Computed values

Crystal, Space group, System, Theory, Remark, Result
Au2Cs3I, Immm, -1% [001] uniaxial strain, HSE, -, wavenumber of the lowest-lying optical phonon at the Brillouin zone centre (negative if imaginary) 26.57 cm^-1
PdZr, Cmcm, -, r²SCAN+rVV10, -, D(E) averaged from about 0.2 eV below to about 0.2 eV above E_F 0.552 states/eV per atom; average Fermi velocity 3.392 10⁵ m/s
La5PdSn2, I4/mmm, -, PBEsol+DMFT, -, largest screened d-shell local moment in the paramagnetic phase 0.030 μB; maximum short-time (τ = 0) d-shell moment 0.691 μB; quasiparticle mass enhancement 1.003
Hf2ZrSnSe8, P3m1, +1.2% shear strain between [11-20] and [0001], rVV10, without LO-TO splitting, ω_max(Γ) 245 cm^-1